Simulation summary

Crystal	Space group	Case	Functional	Remark	Result
BaPd₂AsSb	I4/mmm	-	LAK	-	DOS near E_F (about ±0.2 eV) 0.379 states/eV per atom
Zn₄S₂SeTe	P4/mmm	-	PBEsol	-	DOS near E_F (about ±0.2 eV) 0.274 states/eV per atom
A15 Nb₃Ir	-	-1% uniaxial deformation along [111]	r2SCAN	-	DOS near E_F (about ±0.2 eV) 0.602 states/eV per atom; strain energy 1.326 meV/atom; stress along the uniaxial loading direction (positive for tension) -2.320 GPa
CaPt6B2	P6/mmm	at 4.5 GPa	HSE06	-	DOS near E_F (about ±0.2 eV) 0.239 states/eV per atom
Ti3VB4	Cm	-0.75% uniaxial strain along [100]	LAK	-	DOS near E_F (about ±0.2 eV) 0.436 states/eV per atom
PdNiPtSi₂	Pmc2₁	-1.2% equibiaxial strain in (100)	PBEsol	-	DOS near E_F (about ±0.2 eV) 0.144 states/eV per atom; strain energy 2.392 meV/atom; average in-plane stress (tensile positive) -2.386 GPa
BaPbAu2As2	P-3m1	-0.8% biaxial strain in the (11-20) plane	r2SCAN	-	DOS near E_F (about ±0.2 eV) 0.134 states/eV per atom; strain energy 1.142 meV/atom; average in-plane stress (tensile positive) -0.839 GPa
Co₂Ga₂Se₅	P3̄m1	at 3 gigapascals	rVV10	doubtful	DOS near E_F (about ±0.2 eV) 0.270 states/eV per atom